monoclinic ZrO2 (space group P21/c), Ru on Zr's site, charge -1, spin 1/2, about C1 symmetry, nucleus: O with 3 Zr at 2.13 to 2.28 Å and 1 Ru at 2.23 Å, 2.23 Å from the atom with the most spin | DFT-HSE06 | ¹⁷O A_iso -5.01 MHz | ¹⁷O dipolar hyperfine coupling T (A∥ = a_iso + 2T) -2.05 MHz | electric quadrupole interaction constant eQV_zz/h of O-17 -2.07 MHz | asymmetry parameter η 0.42 | N↑ − N↓ in the atom's Voronoi cell 0.010 electrons | l = 0 projected spin population in the atom's PAW sphere 0.001 electrons
N2H4 adsorbed on Ru(0001) precovered with 1.9 chd per nm², 1.59 nm² cell, chd: 1,3-cyclohexadiene | optB88-vdW//rev-vdW-DF2 (remark: the same calculation in rev-vdW-DF2 missed its lab check on clean surfaces) | adsorbate binding energy (negative = attractive) -1.29 eV
H3PO4-induced splitting of Si(OH)3-OSi(OH)3 (SiO2 model cluster) at its Si–O bond with H3O⁺ as co-reactant under aqueous conditions, 3 additional explicit water molecules, 1 M preassociated etchant, associative pathway | B3LYP-D4/C-PCM (remark: this method missed its lab check) | Gibbs free energy increase at 25 °C between the two points that define the ωB97M-V barrier 52.0 kJ/mol
SiHCl3 adsorbate on a clean AlN(10-10) substrate, undissociated, 1.08 molecules/nm² | rev-vdW-DF2//r2SCAN+rVV10 (remark: not checked against measurements; partly dissociated, with a bond stretched by over 18%; at best metastable, as a reacted form is lower in r2SCAN+rVV10) | electronic adsorption energy ΔE_ads, exothermic negative -2.74 eV